{"formula": "PtRuGeSi", "sg": "Pm", "xc": "PW91", "remark": "doubtful: it includes the strain energy of another functional's geometry", "E_f [eV atom⁻¹]": -0.49}
{"formula": "Al₃P₂As", "sg": "P3m1", "xc": "DFT-LDA", "E_f [eV atom⁻¹]": -0.56}
{"formula": "Cr3O", "sg": "P-31c", "xc": "DFT (PBEsol)", "E_f [eV atom⁻¹]": -0.45}
{"formula": "ZrPtS₂Se₂", "sg": "P3m1", "xc": "PBE+D3(BJ)", "E_f [eV atom⁻¹]": -0.99}
{"formula": "Ge₅HfN₈", "sg": "I-4", "xc": "optB88-vdW", "remark": "doubtful: it includes the strain energy of another functional's geometry", "E_f [eV atom⁻¹]": -0.28}
{"formula": "ScV₂N₂I", "sg": "P-6m2", "xc": "DFT (PBE)", "E_f [eV atom⁻¹]": -0.68}
{"formula": "Cd2SnS2Se", "sg": "P3m1", "xc": "MS2", "remark": "doubtful: it includes the strain energy of another functional's geometry", "E_f [eV atom⁻¹]": -0.40}
{"formula": "InGa₅PAs₅", "sg": "P3m1", "xc": "DFT (PBEsol)", "E_f [eV atom⁻¹]": -0.28}
{"formula": "ordered In₀.₈Al₀.₂As₀.₄Sb₀.₆", "sg": "R3m", "xc": "PET-MAD-S 1.6 (machine-learned potential)", "E_f [eV atom⁻¹]": -0.28}
{"formula": "CsCu₄S₃", "sg": "P4/mmm", "xc": "DFT (PBEsol)", "E_f [eV atom⁻¹]": -0.46}
{"formula": "ZnReN₂", "sg": "P6₃/mmc", "xc": "PET-MAD-S 1.6 (machine-learned potential)", "remark": "doubtful: it relaxed to a cell whose proportions differ from the given one's by over 8%", "E_f [eV atom⁻¹]": -0.01}
{"formula": "HgZrTa₂O₈", "sg": "Cm", "xc": "DFT (PBEsol)", "remark": "doubtful: it includes the strain energy of another functional's geometry", "E_f [eV atom⁻¹]": -2.54}